Simulation summary

formula; space group; system; functional; remark; ²⁷Al quadrupolar coupling constant [MHz]; ∫(ρ↑ − ρ↓) dV over the atom's Voronoi cell [electrons]
AlN; -; Hf_Al-Hf_Al, charge 0, spin 1, about Cs symmetry, nucleus: Al with 4 N at 1.80 to 1.90 Å, 3.28 Å from the atom with the most spin; r2SCAN on HSE06 geometries; the ground state is unsure; 3.38; 0.020
alpha-Al₂O₃; R-3c; Co_Al center, charge -1, spin 3/2, about C3 symmetry, nucleus: Al with 6 O at 1.83 to 2.02 Å, 2.78 Å from the atom with the most spin, mean of 3 alike; PBEsol on HSE06 geometries; -; 1.72; -0.001